DFT results

Within HSE06 ΔSCF on r2SCAN geometries, a metal with a share of the trapped electrons at an O vacancy holding one H (charge -1; with two electrons trapped on metals) in amorphous InGaZnO₄ (a-InGaZnO₄) (remark: not checked against measurements; a learned potential made the glass; some sites may ionize in a larger cell; some sites include a lasting rearrangement of the glass; most sites are probably less stable than at charge +1) is found to have a Zn 2p XPS BE shift variability between sites where the probed atom is Zn (1 SD, n = 19) of 0.35 eV.

The band of the bend of OH bonded to Si (mixed with the motion of the slab's own bonds; the lower in wavenumber of 2 such; one mode per cell) at the reacting site after the step O-H* + SiH2I2 → O-SiH2I* + HI on α-cristobalite SiO₂(101) surface with 4.9 single silanol groups per nm² (lateral cell size 1.6 nm²) was studied in PBEsol (remark: not checked against measurements; the product may have lower forms; less sure, as it couples to atoms that were held), where its IR band intensity per simulation cell (electric field along the surface normal) equals 3.1 km/mol.